LDA on r2SCAN+rVV10 geometries predicts that a ferroelectric o-phase (Pca21) Hf$_{0.5}$Zr$_{0.5}$O$_2$ (001) layer between two grounded Al (110) contacts (8-cation-plane slab with ordered cations, fcc Al epitaxially strained to the slab, atomically abrupt contacts, no domain walls, zero of polarization at cubic fluorite) (remark: not checked against measurements; the electrode is strained by up to 6.9%; an electrode reconstructed) has an out-of-plane internal field E$_{int}$ in the film (positive if parallel to the polarization) of 1.8 MV/cm. RPBE on r2SCAN+rVV10 geometries predicts that a ferroelectric o-phase (Pca21) Hf$_{0.5}$Zr$_{0.5}$O$_2$ (111) layer between two grounded Ru (0001) contacts (thickness: 6 cation planes, alloy: ordered, electrodes: hcp Ru strained to the film, model: abrupt single-domain, P reference: cubic fluorite, top interface: +1/4 O per outermost cation, P direction: bottom to top) (remark: not checked against measurements) has an out-of-plane internal field E$_{int}$ in the film (positive if parallel to the polarization) of 0.9 MV/cm.